First-principles data

solid Mn(C5H4I)(CO)3 (C5H4I has SMILES Ic1cc[cH-]c1), molecular crystal, space group P212121, 4 formula units per primitive cell
functional: r2SCAN+rVV10//rev-vdW-DF2
remark: the same calculation in rev-vdW-DF2 missed its lab check on differences between like compounds; melting and decomposition are ignored; a very soft mode may overstate the entropy and pressure
log10 of the vapor pressure in Pa at 0 °C: -1.9
log10 of the vapor pressure in Pa at 25 °C: -0.4
log10 of the vapor pressure in Pa at 50 °C: 0.9
log10 of the vapor pressure in Pa at 100 °C: 2.9
equilibrium sublimation temperature at p = 1 Torr: 353 K

solid Mn(C14H23)2 (C14H23 has SMILES CC(C)c1cc(C(C)C)c(C(C)C)[cH-]1), molecular crystal, space group P-1, 1 formula unit per primitive cell
functional: r2SCAN+rVV10//rev-vdW-DF2
remark: the same calculation in rev-vdW-DF2 missed its lab check on differences between like compounds; melting and decomposition are ignored
log10 of the vapor pressure in Pa at 25 °C: -8.3
log10 of the vapor pressure in Pa at 150 °C: -0.5
log10 of the vapor pressure in Pa at 200 °C: 1.4
log10 of the vapor pressure in Pa at 250 °C: 3.0
equilibrium sublimation temperature at p = 1 Torr: 494 K

solid Fe(C7H5Cl2)(C5H5) (C7H5Cl2 has SMILES ClC(Cl)=C[c-]1cccc1), molecular crystal, space group P21/c, 4 formula units per primitive cell
functional: r2SCAN+rVV10//rev-vdW-DF2
remark: the same calculation in rev-vdW-DF2 missed its lab check on differences between like compounds; melting and decomposition are ignored
log10 of the vapor pressure in Pa at 25 °C: -1.9
log10 of the vapor pressure in Pa at 50 °C: -0.4
log10 of the vapor pressure in Pa at 100 °C: 1.8
log10 of the vapor pressure in Pa at 150 °C: 3.6
equilibrium sublimation temperature at p = 1 Torr: 380 K

solid In2(C5H10N)2(Me)4 (C5H10N has SMILES [NH-]C1CCCC1), molecular crystal, space group P21, hypothetical packing copied from the Al analogue
functional: PBE0-D4//rev-vdW-DF2
remark: the same calculation in rev-vdW-DF2 missed its lab check on differences between like compounds; melting and decomposition are ignored; this method overstates metal-organics' vapor pressures, on average over tenfold; the real compound may be bridged, and far less volatile
log10 of the vapor pressure in Pa at 25 °C: -0.1
log10 of the vapor pressure in Pa at 50 °C: 1.4
log10 of the vapor pressure in Pa at 100 °C: 3.8
log10 of the vapor pressure in Pa at 150 °C: 5.6
equilibrium sublimation temperature at p = 1 Torr: 336 K

solid Os(C5Me5)H5, molecular crystal, space group P21212, 4 formula units per primitive cell
functional: rev-vdW-DF2
remark: this method missed its lab check on differences between like compounds; melting and decomposition are ignored; this method overstates metal-organics' vapor pressures, on average over tenfold; a very soft mode may overstate the entropy and pressure; this functional's sublimation energies depend on the pseudopotentials
log10 of the vapor pressure in Pa at 25 °C: -0.8
log10 of the vapor pressure in Pa at 50 °C: 0.4
log10 of the vapor pressure in Pa at 100 °C: 2.4
log10 of the vapor pressure in Pa at 150 °C: 3.9
equilibrium sublimation temperature at p = 1 Torr: 365 K

solid Fe2(StBu)2(NO)4, molecular crystal, space group C2/m, 1 formula unit per primitive cell
functional: rev-vdW-DF2
remark: this method missed its lab check on differences between like compounds; melting and decomposition are ignored; this method overstates metal-organics' vapor pressures, on average over tenfold; this functional's sublimation energies depend on the pseudopotentials
log10 of the vapor pressure in Pa at 25 °C: -1.8
log10 of the vapor pressure in Pa at 50 °C: -0.3
log10 of the vapor pressure in Pa at 100 °C: 2.2
log10 of the vapor pressure in Pa at 150 °C: 4.0
equilibrium sublimation temperature at p = 1 Torr: 373 K

solid C3H9BF3P (SMILES C[P+](C)(C)[B-](F)(F)F), molecular crystal, space group P21/m, 2 formula units per primitive cell
functional: r2SCAN+rVV10//rev-vdW-DF2
remark: the same calculation in rev-vdW-DF2 missed its lab check on differences between like compounds; melting and decomposition are ignored
log10 of the vapor pressure in Pa at 25 °C: -2.2
log10 of the vapor pressure in Pa at 50 °C: -0.8
log10 of the vapor pressure in Pa at 100 °C: 1.4
log10 of the vapor pressure in Pa at 150 °C: 3.0
equilibrium sublimation temperature at p = 1 Torr: 394 K

solid La2(OtBu)2(C5H5)4, molecular crystal, space group P21/c, 2 formula units per primitive cell, hypothetical packing copied from the Er analogue
functional: PBE0-D4//rev-vdW-DF2
remark: the same calculation in rev-vdW-DF2 missed its lab check on differences between like compounds; melting and decomposition are ignored; this method overstates metal-organics' vapor pressures, on average over tenfold; a very soft mode may overstate the entropy and pressure
log10 of the vapor pressure in Pa at 25 °C: -6.7
log10 of the vapor pressure in Pa at 200 °C: 2.5
log10 of the vapor pressure in Pa at 250 °C: 3.9
log10 of the vapor pressure in Pa at 300 °C: 5.2
equilibrium sublimation temperature at p = 1 Torr: 463 K

solid Er2(OtBu)2(C5H5)4, molecular crystal, space group P21/c, 2 formula units per primitive cell
functional: r2SCAN-D4//rev-vdW-DF2
remark: the same calculation in rev-vdW-DF2 missed its lab check on differences between like compounds; melting and decomposition are ignored; this method overstates metal-organics' vapor pressures, on average over tenfold; a very soft mode may overstate the entropy and pressure
log10 of the vapor pressure in Pa at 25 °C: -8.5
log10 of the vapor pressure in Pa at 225 °C: 2.1
log10 of the vapor pressure in Pa at 275 °C: 3.6
log10 of the vapor pressure in Pa at 325 °C: 4.8
equilibrium sublimation temperature at p = 1 Torr: 499 K

solid C6H12BNO3 (SMILES C1C[N+]23CCO[B-]2(O1)OCC3), molecular crystal, space group Pca21, 4 formula units per primitive cell
functional: r2SCAN+rVV10//rev-vdW-DF2
remark: the same calculation in rev-vdW-DF2 missed its lab check on differences between like compounds; melting and decomposition are ignored; the molecule's bonding changes as it leaves the crystal
log10 of the vapor pressure in Pa at 25 °C: -6.3
log10 of the vapor pressure in Pa at 150 °C: 0.0
log10 of the vapor pressure in Pa at 200 °C: 1.6
log10 of the vapor pressure in Pa at 250 °C: 2.9
equilibrium sublimation temperature at p = 1 Torr: 492 K

solid Bi(O2CCF3)3, molecules joined by long bonds, space group P21/c, 4 formula units per primitive cell
functional: rev-vdW-DF2
remark: this method missed its lab check on differences between like compounds; melting and decomposition are ignored; this method overstates metal-organics' vapor pressures, on average over tenfold; a very soft mode may overstate the entropy and pressure; this functional's sublimation energies depend on the pseudopotentials
log10 of the vapor pressure in Pa at 25 °C: -7.9
log10 of the vapor pressure in Pa at 175 °C: 0.8
log10 of the vapor pressure in Pa at 225 °C: 2.5
log10 of the vapor pressure in Pa at 275 °C: 3.9
equilibrium sublimation temperature at p = 1 Torr: 486 K

solid Zn4(C5H9O)4(Et)4 (C5H9O has SMILES [O-]CC1CCC1), molecular crystal, space group I41/a, 2 formula units per primitive cell
functional: PBE0-D4//rev-vdW-DF2
remark: the same calculation in rev-vdW-DF2 missed its lab check on differences between like compounds; melting and decomposition are ignored; this method overstates metal-organics' vapor pressures, on average over tenfold
log10 of the vapor pressure in Pa at 25 °C: -5.9
log10 of the vapor pressure in Pa at 175 °C: 3.4
log10 of the vapor pressure in Pa at 225 °C: 5.2
log10 of the vapor pressure in Pa at 275 °C: 6.7
equilibrium sublimation temperature at p = 1 Torr: 419 K

solid Ga2(C5H10N)2(Me)4 (C5H10N has SMILES [NH-]C1CCCC1), molecular crystal, space group P21, hypothetical packing copied from the Al analogue
functional: r2SCAN-D4//rev-vdW-DF2
remark: the same calculation in rev-vdW-DF2 missed its lab check on differences between like compounds; melting and decomposition are ignored; this method overstates metal-organics' vapor pressures, on average over tenfold
log10 of the vapor pressure in Pa at 25 °C: -1.2
log10 of the vapor pressure in Pa at 75 °C: 1.5
log10 of the vapor pressure in Pa at 125 °C: 3.6
log10 of the vapor pressure in Pa at 175 °C: 5.2
equilibrium sublimation temperature at p = 1 Torr: 361 K

solid Lu(C2H12B2N)3(thf) (C2H12B2N has SMILES [BH3-][N+]([BH3-])(C)C), molecular crystal, space group P21/c, 4 formula units per primitive cell
functional: PBE0-D4//rev-vdW-DF2
remark: the same calculation in rev-vdW-DF2 missed its lab check on differences between like compounds; melting and decomposition are ignored; this method overstates metal-organics' vapor pressures, on average over tenfold
log10 of the vapor pressure in Pa at 25 °C: -3.9
log10 of the vapor pressure in Pa at 200 °C: 4.0
log10 of the vapor pressure in Pa at 250 °C: 5.3
log10 of the vapor pressure in Pa at 300 °C: 6.4
equilibrium sublimation temperature at p = 1 Torr: 414 K

solid Ti(C6H10NO2)2(OtBu)2 (C6H10NO2 has SMILES CC([O-])=CC(=O)N(C)C), molecular crystal, space group C2/c, 2 formula units per primitive cell
functional: r2SCAN+rVV10//rev-vdW-DF2
remark: the same calculation in rev-vdW-DF2 missed its lab check on differences between like compounds; melting and decomposition are ignored
log10 of the vapor pressure in Pa at 25 °C: -7.2
log10 of the vapor pressure in Pa at 100 °C: -1.6
log10 of the vapor pressure in Pa at 150 °C: 1.0
log10 of the vapor pressure in Pa at 200 °C: 3.0
equilibrium sublimation temperature at p = 1 Torr: 450 K

solid Sr(C9H10BN6)2 (C9H10BN6 has SMILES c1cnn([BH-](n2cccn2)n2cccn2)c1), molecular crystal, space group P21/c, 4 formula units per primitive cell
functional: r2SCAN+rVV10//rev-vdW-DF2
remark: the same calculation in rev-vdW-DF2 missed its lab check on differences between like compounds; melting and decomposition are ignored
log10 of the vapor pressure in Pa at 25 °C: -9.9
log10 of the vapor pressure in Pa at 150 °C: -1.3
log10 of the vapor pressure in Pa at 200 °C: 0.8
log10 of the vapor pressure in Pa at 250 °C: 2.5
equilibrium sublimation temperature at p = 1 Torr: 510 K

solid Cr(C7H5F3)(CO)3 (C7H5F3 has SMILES FC(F)(F)c1ccccc1), molecular crystal, space group P21/c, 4 formula units per primitive cell
functional: r2SCAN+rVV10//rev-vdW-DF2
remark: the same calculation in rev-vdW-DF2 missed its lab check on differences between like compounds; melting and decomposition are ignored; a free molecule wasn't fully relaxed; a very soft mode may overstate the entropy and pressure
log10 of the vapor pressure in Pa at 25 °C: -2.1
log10 of the vapor pressure in Pa at 75 °C: 0.6
log10 of the vapor pressure in Pa at 125 °C: 2.6
equilibrium sublimation temperature at p = 1 Torr: 385 K

solid-phase Os₃(CO)₁₀H₂, molecular crystal, space group P-1, 2 formula units per primitive cell
functional: r2SCAN-D4//rev-vdW-DF2
remark: the same calculation in rev-vdW-DF2 missed its lab check on differences between like compounds; melting and decomposition are ignored; this method overstates metal-organics' vapor pressures, on average over tenfold
log10 of the vapor pressure in Pa at 0 °C: -1.5
log10 of the vapor pressure in Pa at 25 °C: 0.1
log10 of the vapor pressure in Pa at 50 °C: 1.5
log10 of the vapor pressure in Pa at 100 °C: 3.7
equilibrium sublimation temperature at p = 1 Torr: 336 K

solid In2(C7H10F6NO2)2(Me)4 (C7H10F6NO2 has SMILES COCCNCC([O-])(C(F)(F)F)C(F)(F)F), molecular crystal, space group P21/c, 2 formula units per primitive cell
functional: r2SCAN-D4//rev-vdW-DF2
remark: the same calculation in rev-vdW-DF2 missed its lab check on differences between like compounds; melting and decomposition are ignored; this method overstates metal-organics' vapor pressures, on average over tenfold
log10 of the vapor pressure in Pa at 100 °C: 0.5